Computed values

rev-vdW-DF2 predicts that decomposition of Si2H6* to SiH3SiH2* + H* on Ni/Si-terminated NiSi(111) preloaded with 1.9 (EtCp)/nm² (lateral cell area: 1.54 nm²) (remark: this method missed its lab check on clean surfaces' barriers; it binds differently on the clean surface; the clean surface's cell may differ in width; the clean surface's value is doubtful) has an ETS(covered) − ETS(clean), both relative to the gas phase of 0.08 eV.
r2SCAN+rVV10//rev-vdW-DF2 predicts that the reaction AlH3(N(CH3)3)* → AlH3* + N(CH3)3* on Rh(111) precovered with 1.3 hfac per nm² (1.57 nm² cell, hfac: hexafluoroacetylacetonate) (remark: the same calculation in rev-vdW-DF2 missed its lab check on clean surfaces' barriers; the clean surface was searched harder than the layer; only an estimate, as no saddle converged; the slab's lower magnetic state isn't used; the clean surface's value is doubtful; the clean surface's cell may differ in width) has an ETS(covered) − ETS(clean), both relative to the gas phase of 0.77 eV.
r2SCAN+rVV10//rev-vdW-DF2 gives the elementary step Mo((CH3)3CN)2(N(CH3)2)2(ads) → Mo((CH3)3CN)(N(CH3)2)2(ads) + (CH3)3CN(ads) on CO-precovered Mo(321) (5.4 CO nm⁻²) (lateral cell area: 1.67 nm²) (remark: the same calculation in rev-vdW-DF2 missed its lab check on clean surfaces' barriers; the barrier may be far too high, as the path may not begin at the reactant's lowest pose; the layer rearranges into a higher form than its reference, and a lower one may exist; the clean surface's value is doubtful) an ETS(covered) − ETS(clean), both relative to the gas phase of 2.06 eV.
optB88-vdW//rev-vdW-DF2 predicts that the reaction SiH2Cl2* → SiHCl2* + H* on Si-terminated TaSi2(10-12) precovered with 15.7 F per nm² (1.53 nm² cell) (remark: the same calculation in rev-vdW-DF2 missed its lab check on clean surfaces' barriers; the layer has a lower arrangement that the search missed; the surface itself rearranges; counts from the reactant's rearranged layer; the search may have missed a lower arrangement of the layer; may include a further rebuilding of the surface; it binds differently on the clean surface) has an ETS(covered) − ETS(clean), both relative to the gas phase of 1.97 eV.
r2SCAN+rVV10//rev-vdW-DF2 gives (CH3)2NNH2* dissociation to CH3N(CH2)NH2* and H* on the PhEt-covered Ru(0001) surface (1.3 PhEt/nm²) (1.59 nm² cell, PhEt: ethylbenzene) (remark: the same calculation in rev-vdW-DF2 missed its lab check on clean surfaces' barriers; the clean surface's cell may differ in width) an ETS(covered) − ETS(clean), both relative to the gas phase of 0.59 eV.
rev-vdW-DF2 gives the reaction Ru(C6H6)(chd)* → Ru(chd)* + C6H6* on Al-terminated RuAl(100) precovered with 14.9 Al per nm² (1.61 nm² cell, chd: 1,3-cyclohexadiene) (remark: this method missed its lab check on clean surfaces' barriers; the barrier may be too high, as the path starts above the reactants' lowest state; the layer is metastable; DFT didn't follow the whole path; the clean surface's value is doubtful) an ETS(covered) − ETS(clean), both relative to the gas phase of -0.16 eV.
optB88-vdW//rev-vdW-DF2 predicts that the reaction Ir(MeCp)(cod)* → Ir(cod)* + (MeCp)* on Ir(111) precovered with 3.7 NH per nm² (1.61 nm² cell, cod: 1,5-cyclooctadiene) (remark: the same calculation in rev-vdW-DF2 missed its lab check on clean surfaces' barriers; the layer has a lower arrangement that the search missed; the barrier may be too high, as the path starts above the reactants' lowest state; the search may have missed a lower arrangement of the layer; the saddle is mainly another motion than the bond's breaking; it binds differently on the clean surface; the clean surface's value is doubtful) has an ETS(covered) − ETS(clean), both relative to the gas phase of 0.77 eV.
RPBE//rev-vdW-DF2 predicts that the reaction Co(acac)2* → Co(CH3C(O)CHC(CH2)O)(acac)* + H* on Co/Si-terminated CoSi(100) precovered with 5.1 CH3 per nm² (1.56 nm² cell, acac: acetylacetonate) (remark: it binds differently on the clean surface) has an ETS(covered) − ETS(clean), both relative to the gas phase of 2.73 eV.
optB88-vdW//rev-vdW-DF2 gives the reaction Si2Cl6* → 2 SiCl3* on Si-terminated NbSi2(10-12) precovered with 6.5 CH3 per nm² (1.53 nm² cell) (remark: the same calculation in rev-vdW-DF2 missed its lab check on clean surfaces' barriers; the surface itself rearranges; the layer rearranges into a higher form than its reference, and a lower one may exist; may include a further rebuilding of the surface; the clean surface's value is doubtful; further bonds break past the saddle; it binds differently on the clean surface) an ETS(covered) − ETS(clean), both relative to the gas phase of 1.35 eV.
r2SCAN+rVV10//rev-vdW-DF2 predicts that the reaction Si2H6* → SiH3SiH2* + H* on Si-terminated Mo3Si(110) precovered with 17.0 O per nm² (1.35 nm² cell) (remark: the same calculation in rev-vdW-DF2 missed its lab check on clean surfaces' barriers; the layer has a lower arrangement that the search missed; the barrier may be too high, as the path starts above the reactants' lowest state; the surface itself rearranges; counts from the reactant's rearranged layer; the top may be too high, as its layer is in a higher form than the reactant's; the search may have missed a lower arrangement of the layer; may include a further rebuilding of the surface; it binds differently on the clean surface) has an ETS(covered) − ETS(clean), both relative to the gas phase of 5.46 eV.
rev-vdW-DF2 gives the reaction Pt(CH3)3(Cp)* → Pt(cyclo[CCHCHCHCH])(CH3)3* + H* on Si-terminated PtSi(011) (axes b < a < c) precovered with 3.8 N(CH3)2 per nm² (lateral cell area: 1.58 nm²) (remark: this method missed its lab check on clean surfaces' barriers; it binds differently on the clean surface) an ETS(covered) − ETS(clean), both relative to the gas phase of 0.71 eV.
r2SCAN+rVV10//rev-vdW-DF2 gives the reaction SiH3Cl* → SiH3* + Cl* on Si-terminated tetragonal WSi2(112) precovered with 9.6 CO per nm² (1.24 nm² cell) (remark: the same calculation in rev-vdW-DF2 missed its lab check on clean surfaces' barriers; the layer has a lower arrangement that the search missed; the surface itself rearranges; counts from the reactant's rearranged layer; the top may be too high, as its layer is in a higher form than the reactant's; the search may have missed a lower arrangement of the layer; may include a further rebuilding of the surface; the layer is metastable; it binds differently on the clean surface) an ETS(covered) − ETS(clean), both relative to the gas phase of 0.94 eV.